Crystal, Symmetry, Functional, Remark, Result
ordered Ba0.5Sr0.5Pt5, P6/mmm, MACE-MPA-0 (machine-learned potential), -, C44 66.83 GPa; highest Gamma-point phonon wavenumber of the calculated cell 199.0 cm⁻¹; mixing energy relative to BaPt5 and SrPt5 in the P6/mmm structure 4.016 meV per atom; Hill-averaged Poisson ratio 0.330; longitudinal wave velocity of the polycrystalline aggregate 3.980 km s⁻¹; v_t (polycrystal) 2.004 km s⁻¹
Cd2Zn3S3Te2, R3m, DFT (PBE), doubtful, C44 16.88 GPa; Hill-averaged Poisson ratio 0.351; longitudinal wave velocity of the polycrystalline aggregate 3.782 km s⁻¹; v_t (polycrystal) 1.810 km s⁻¹; θ_D from the mean sound velocity 204.2 K
Li4CaMgSi2, R3m, PET-OMat-S (machine-learned potential), -, C44 19.17 GPa; Hill-averaged Poisson ratio 0.225; longitudinal wave velocity of the polycrystalline aggregate 6.020 km s⁻¹; v_t (polycrystal) 3.584 km s⁻¹; θ_D from the mean sound velocity 443.2 K
HfZr2Ti2N5, I4/mmm, PET-MAD-S 1.6 (machine-learned potential), -, C44 103.7 GPa
ordered Ge1.5Sn1.5P4, P-6, PET-MAD-S 1.6 (machine-learned potential), -, C44 14.40 GPa; highest Gamma-point phonon wavenumber of the calculated cell 423.4 cm⁻¹
Au4Ag, R-3m, EAM (force field), -, C44 25.19 GPa; Hill-averaged Poisson ratio 0.407; longitudinal wave velocity of the polycrystalline aggregate 3.286 km s⁻¹; v_t (polycrystal) 1.299 km s⁻¹; θ_D from the mean sound velocity 170.7 K
CoAg2Cu, P4mm, EAM (force field), -, C44 63.31 GPa; Hill-averaged Poisson ratio 0.353; longitudinal wave velocity of the polycrystalline aggregate 4.296 km s⁻¹; v_t (polycrystal) 2.050 km s⁻¹; θ_D from the mean sound velocity 281.2 K
GeSi2C2Sn, P3m1, MACE-MPA-0 (machine-learned potential), -, C44 26.46 GPa
LuCoMnSi2, I-4m2, PET-OMat-S (machine-learned potential), -, C44 82.27 GPa
HfTi2N3, I4/mmm, MACE-MPA-0 (machine-learned potential), -, C44 118.0 GPa; Hill-averaged Poisson ratio 0.266; longitudinal wave velocity of the polycrystalline aggregate 7.308 km s⁻¹; v_t (polycrystal) 4.126 km s⁻¹; θ_D from the mean sound velocity 625.0 K
Ti2CoCuSb2, R3m, MACE-MPA-0 (machine-learned potential), -, C44 54.59 GPa
AgCuAl, P3m1, EAM (force field), -, C44 32.80 GPa; Hill-averaged Poisson ratio 0.360; longitudinal wave velocity of the polycrystalline aggregate 4.874 km s⁻¹; v_t (polycrystal) 2.282 km s⁻¹; θ_D from the mean sound velocity 307.6 K